Simulation summary

CaH2S2 in #164 / rVV10 / V/N 19.1 A^3/atom
Hf2CoNiSi2Ge2 in #1, ordered P1 structure with 50% unlike-atom pairs / r2SCAN / formation energy -0.45 eV atom⁻¹
CSe2 in #62 / HSE06+BSE / binding energy Eb of the lowest-energy direct exciton 1.551 eV
Ba5Al6 in P-6m2 / SCAN+rVV10 / mean density of states in a window of roughly ±0.4 eV centred on EF 0.607 states/eV per atom
IrNiSi in #129 / r2SCAN / formation energy -0.50 eV atom⁻¹
PtFeP2 in #11 / PBEsol / mean density of states in a window of roughly ±0.2 eV centred on EF 0.553 states/eV per atom / near-EF spin polarization 6.37 % / maximum spin magnetic moment on a single atom 0.107 Bohr magnetons
AgTePSe in #160 / HSE06 / computed band gap Eg 0.33 eV
Sc4SbTe4 in #12, +1% uniaxial deformation along [001] / HSE06 / V/N 27.8 A^3/atom
Mg2SnHg2S5 in #160, external pressure of 12 GPa / PET-OMAD-S (machine-learned potential) / V/N 17.4 A^3/atom
CaYPd2As2 in P-3m1 / PET-OMat-S (machine-learned potential) / modulus of rigidity (Hill average) 25.75 GPa / E_VRH 69.56 GPa / elastic constant C11 151.1 GPa / elastic constant C12 109.2 GPa / elastic constant C13 41.80 GPa / elastic constant C33 82.66 GPa
Ba2SrRuS6 in #87, external pressure of 4.5 GPa / PBEsol / a-axis lattice constant 6.348 Å / cell parameter along the c axis 11.22 Å / density ρ 4.816 g/cm^3 / mean distance to the closest neighbouring atom 2.491 Å / minimum first-shell distance around Sr 2.732 Å / distance from strontium to the furthest atom in its first coordination sphere 3.074 Å
GeSi5 in #164, -2% uniaxial deformation along [0001] / CHGNet 0.3.0 (machine-learned potential) (remark: without LO-TO splitting) / highest-frequency Γ mode without LO–TO splitting 405 cm⁻¹
Fe2BC3 in #42, cell parameters taken from Ru2BC3 / PBEsol+DMFT / maximum PM-phase persistent d-shell moment 2.126 Bohr magnetons / largest instantaneous d-shell magnetic moment 2.500 Bohr magnetons
Al3Ga4N4As3 in #44 / MACE-MPA-0 (machine-learned potential) (remark: doubtful: it relaxed to a cell whose proportions differ from the given one's by over 8%) / lowest optical-branch frequency at the BZ center (negative for an imaginary mode) 43.33 cm⁻¹
NbP2 in #12, (001)-plane biaxial strain: +3% / N12 / V/N 15.6 A^3/atom
NaLiZnTe2 in I-4m2 / PBEsol (remark: without LO-TO splitting) / highest-frequency Γ mode without LO–TO splitting 346 cm⁻¹